DFT (r2SCAN) run on (001)-oriented monoclinic S1 Se2 Y6 surface in P2_1/c finished: surface energy = 0.95 J/m²
DFT (r2SCAN) run on orthorhombic Bi3 Fe1 O7 in C222_1 finished: maximum local magnetic moment = 2.26 Bohr magnetons, saturation magnetisation μ_0M_s = 0.00 T, energy change from FM to the most stable non-FM ordering = -15 meV per magnetic atom
r2SCAN+rVV10, from the Fermi surface run on Li2HgBi in I4/mmm finished: average unscreened plasma frequency = 6.01 eV
r2SCAN+rVV10 run on (10-2)-oriented monoclinic Hg1 Se2 Te1 surface in P2_1 finished: surface energy = 0.29 J/m²
DFT (r2SCAN) run on orthorhombic Nb1 P1 V1 in Pnma finished: cell volume per atom = 13.9 Å³/atom
phonons alone in r2SCAN, at 300 K run on trigonal Al2 Dy1 Si2 in P-3m1 finished: electron MFP at 300 K (r²SCAN, incl. SOC correction if any) = 12.1 nm, resistivity due to electron-phonon scattering at 300 K = 14.98 μΩ·cm
r2SCAN+rVV10 run on La3HfO in Pm-3m finished: formation energy per atom = -1.12 eV/atom
DFT (r2SCAN) run on tetragonal Fe1 Ni4 S4 in P4mm finished: shear modulus = 36 GPa, modulus of elasticity = 91 GPa
DFT (r2SCAN) run on Heusler Pd2ZrIn finished: magnetic moment per atom = 0.00 Bohr magnetons per atom
DFT (r2SCAN) run on C14 Laves phase TiFe2 in P6_3/mmc finished: D_calc = 6.64 g/cc, energy relative to competing phases = 7 meV per atom, E_coh = 4.88 eV/atom, DOS at EF = 0.51 per eV per atom
r2SCAN with the coupling to phonons run on trigonal C2 N1 V6 in P-31m finished: electronic specific heat coefficient γ calculated with r2SCAN = 13.91 mJ/(mol K²)
r2SCAN+rVV10 run on MgZn3Se4 in I-42m finished: magnetic moment per atom = 0.00 Bohr magnetons per atom
AMSET without the carriers' screening of phonons (r2SCAN's bands fitted to HSE06's, with spin-orbit coupling) run on tetragonal Ag1 In1 Te4 Zn2 in I-42m finished: POP share of the total hole scattering rate at 600 K (pure crystal) = 93 %, p-type power factor anisotropy at 600 K (AMSET, best-axis peak over worst-axis value at the same doping) = 1.0, doping-optimised p-type AMSET power factor along the most favourable axis at 600 K = 14.7 μW/(cm K²), AMSET electrical conductivity at 600 K for a hole concentration of 10¹⁹ cm⁻³ = 52 S/cm, μh (p = 10¹⁹ cm⁻³, 600 K, AMSET) = 32 cm²/Vs
DFT (r2SCAN) run on Mg3TeSe2 in Cmc21, temperature: 300 finished: largest principal value of the r2SCAN BTE lattice thermal conductivity tensor at 300 K = 11.02 W/(m K), isotope-pure κph at T = 300 K, averaged over directions (BTE, r2SCAN) = 10.08 W/(m K), four-phonon contribution to the total scattering rate of heat-carrying phonons at 300 K (BTE, r2SCAN) = 13.2 %, thermal-conductivity-weighted median phonon mean free path at 300 K from r2SCAN BTE calculations = 97.8 nm, κL along a at 300 K (BTE, r2SCAN) = 8.54 W/(m K), lattice thermal conductivity along the b axis at 300 K (BTE, r2SCAN) = 9.15 W/(m K)
r2SCAN, for the best-conducting or the mean polarisation run on orthorhombic Al2 B2 Fe3 in Cmmm (remark: above a zero of ε1 at 1.66 eV that is too damped to count) finished: lowest plasmon energy ħω_p (highest-conductivity or averaged polarization) = 22.07 eV
DFT (r2SCAN) run on beta-strontium cyanamide in R-3m finished: D_calc = 3.08 g/cc, energy relative to competing phases = -416 meV per atom, E_coh = 5.72 eV/atom
r2SCAN+rVV10 run on Tl4SiS4 in Cc finished: formation energy per atom = -0.63 eV/atom
r2SCAN+rVV10 run on (110)-oriented cristobalite-like germanium diselenide surface in I-42d finished: surface energy = 0.48 J/m²
DFT (r2SCAN) run on tetragonal Pd1 Ti1 Y1 in P4/nmm finished: D_calc = 6.18 g/cc, energy relative to competing phases = 140 meV per atom, DOS at EF = 1.06 per eV per atom
DFT (r2SCAN) run on tetragonal Ca1 Co1 N1 Si1 in P4/nmm finished: compression modulus = 129 GPa
DFT (r2SCAN) run on triclinic Al1 Cu5 Pd4 in P-1 finished: formation energy per atom = -0.31 eV/atom
LDA against the same mixture relaxed again run on hexagonal Rh12 Si7 Sr2 in P-6, compare: mixture finished: formation energy with respect to competing phases (LDA) = -3 meV per atom
an optimally tuned hybrid (PBE-based) run on monoclinic Cu1 O2 Rb3 in P2_1/c finished: SR exact-exchange weight from optimal tuning = 26.1 %, spread Ω of the Wannier function used in the optimal tuning = 2.88 Å²
hybrid DFT (HSE06) run on tetragonal NaTaO3 in P4/mbm finished: computed smallest valence-to-conduction band separation at the same k-point = 4.20 eV, computed band gap with SOC = 3.66 eV [experimental value: NaTaO3 (orthorhombic perovskite, Pnma): band gap 4.0 eV; NaTaO3 (perovskite, Pnma): band gap 4.0 eV (powder, solid-state synthesis at 850 °C)]